Computed values

Ni3Cu in C2/m
functional: DFT-r2SCAN
shear modulus: 89.3 GPa
Young's modulus: 234 GPa
Poisson ratio: 0.31
density: 9.28 g/cm³
hydrostatic bulk modulus: 204 GPa
universal anisotropy index: 1.1

V3CrFe2 in P4/mmm
functional: DFT-r2SCAN
site moments (Cr): 1.86 μB
site moments (Fe): 2.47 μB